Calculated properties

| Formula | Case | Functional | Remark | Result |
|---|---|---|---|---|
| Σ33 (118)[1-10] symmetric tilt grain boundary in fcc Cu | - | DFT (r2SCAN) | this method missed its lab check; may include another fault beside the boundary; a lower structure may exist; may depend on the cell's size | grain boundary energy 0.693 J/m²; excess volume per area 0.09 Å |
| Si dangling bond (backed by three O) with added OH near the interface of SiO2 on Si0.75Ge0.25(110) strained to Si | 4.3 Å into the a-SiO2 from interface 2 | hybrid DFT (HSE06) | one site in one model; the site was built around H, so may be tight; a lower structure may be missing; not checked against measurements | binding energy (positive if bound) relative to a free OH radical (charge 0 before and after) 5.94 eV; binding energy (positive if bound) relative to a free OH radical (Fermi level at the VBM of Si0.75Ge0.25) 5.37 eV; binding energy (positive if bound) relative to a free OH radical (Fermi level at mid-gap of Si0.75Ge0.25) 5.82 eV; binding energy (positive if bound) relative to a free OH radical (Fermi level at the CBM of Si0.75Ge0.25) 5.94 eV |
| W_Ti in Ti5Si3(0001) (Si/Ti-terminated, site depth 5.1 Å) | - | RPBE on rescaled rev-vdW-DF2 geometries | the same calculation in rev-vdW-DF2 missed its lab check on pure metals | substitution energy (W taken from solid W, Ti returned to solid Ti) 1.02 eV |
| (0001) surface of ruthenium with one adatom | reaction RuCl2(CO)2* → RuCl2(CO)2(g) at the added Ru atom (originally bonded to 3 Ru), 1.57 nm² slab cell | RPBE//r2SCAN+rVV10 | not checked against measurements; a state may be metastable; its electronic state is in doubt | desorption energy of the etch product 2.45 eV |
| (101) surface of α-cristobalite SiO2 with a single-silanol density of 4.9 nm⁻² | O atom (in C2H8NOSi; bonded to H and Si; accepting an H bond from O, donating an H bond to O) of the adsorbed product of the step O-SiH(NMe2)2* + H2O → O-SiH(NMe2)(OH)* + HNMe2 (earlier: SiH(NMe2)3 binds at O-H and loses NMe2 as HNMe2), surface coverage 0.61 nm⁻² | r2SCAN on r2SCAN+rVV10 geometries | the product may have lower forms | Bader charge of O (ground state) -1.47 e; Bader charge of O (with the core hole, counting its charge) -0.86 e; adsorbate's gain of Bader electrons with the core hole (which overstates the charge transfer) 0.12 |
| InN | fluorine incorporated on the nitrogen sublattice, growth conditions Δμ_F = -3.76 eV and Δμ_N = -0.2 eV, measured from the elemental solids or gases | r2SCAN with HSE06 band edges + a hydrogenic model with r2SCAN's band mass | an unsure finite-size correction; not checked against measurements | formation energy with Fermi level at valence band top (charge +1) -1.16 eV; formation energy with Fermi level at valence band top (charge 0) -0.49 eV |
| gaseous HNO | name: nitroxyl | B2GP-PLYP-D3(BJ)//ωB97X-D3(BJ) | not checked against measurements | vertical ionization energy 10.48 eV; adiabatic ionization energy 10.01 eV; adiabatic electron affinity 0.42 eV; anion vertical detachment energy 0.74 eV |
| InGaZnO4 (R3m) with Sc on 25% of the Zn sites (3.1×10²¹ cm⁻³) | crystal with Ga and Zn in separate layers, periodic array of neutral dopants, at the undoped r2SCAN lattice, no spin-orbit coupling | HSE06 on r2SCAN geometries | not checked against measurements | band velocity relative to the undoped band's (corrected for the array's band folding, at the Fermi surface) 1.04; spectral weight kept by the unfolded band (at the Fermi surface) 97 %; share of the band on Sc (at the Fermi surface) 1.3 %; share of the band on the replaced atom before doping (at the Fermi surface) 2.0 % |